DFT results

Compound	Space group	Case	Method	Remark	Result
Ga₂InP₂Sb(010) surface	Imm2	4.1 Å thick layer	DFT-LDA	-	calculated minimum direct band gap 0.395 eV
Cu₅Pd₇(100) surface	C2/m	10.8 Å thick layer	HSE12s	doubtful: it includes the strain energy of another functional's geometry	E_surf 1.5 J m⁻²
ZnRuSrP(101) surface	P4/nmm	11.1 Å thick layer	DFT (PBEsol)	-	N(E) within ~0.2 eV of EF 0.497 states/eV per atom
V₂CaO₆	C2/m	Ge replacing O (Ge_O) (site 3 of 3), 1 in every 18 substituted	MVS	doubtful: differences from other cells or methods may come from unequal k-meshes, smearings or other settings	maximum atom-resolved spin moment 0.993 μB
FeLaCN(100) surface	P4/nmm	5.4 Å thick layer	r2SCAN meta-GGA	-	N(E) within ~0.2 eV of EF 0.341 states/eV per atom; spin polarization near the Fermi level 16.47 %; maximum atom-resolved spin moment 2.581 μB
CsC	Pnma	-	vdW-DF2	doubtful: it includes the strain energy of another functional's geometry	formation enthalpy -0.1 eV per atom
Au₅YLa₄	P4/mmm	-	TM	-	N(E) within ~0.2 eV of EF 0.939 states/eV per atom
CrB2	R-3m	(11-20) surface, 4.3 Å film	HSE06 hybrid DFT	-	N(E) within ~0.2 eV of EF 0.309 states/eV per atom
CuScSe₂	P2/m	Te replacing Se (Te_Se) (next to 2 Cu and 3 Sc), 1 in every 16 substituted	MACE-MPA-0 (machine-learned potential)	-	ΔE_sub 0.7 eV
Ni₂CoSb	P4/mmm	neutral interstitial C atom (Cᵢ), supercell size: 32 atoms, reference: pure elements	DFT-LDA	doubtful: it includes the strain energy of another functional's geometry	E_form -0.1 eV
La2SnO5	Pbam	(100) surface, 9.8 Å film	HSE06 hybrid DFT	-	E_surf 0.7 J m⁻²
ordered W₀.₁Mo₀.₉	P4/mmm	-	DFT (PBEsol)	-	formation enthalpy 0.0 eV per atom
RuZr₃Hf₃S	P1	-	PET-OMat-S (machine-learned potential)	-	aggregate shear-wave velocity VS 2.186 km s⁻¹; Debye temperature from elastic wave velocities 265.6 K
Al₂Ga₄N₃P₃	P2	Si replacing P (Si_P) (next to 4 Ga), 1 in every 6 substituted	DFT (PBEsol)	-	ΔE_sub 1.9 eV
PdTi₅(100) surface	Cmmm	4.4 Å thick layer	PET-OMAD-S (machine-learned potential)	-	E_surf 1.8 J m⁻²
Al₄CuNiPt₂	P4mm	-	DFT (PBEsol)	-	V/N 13 Å³/atom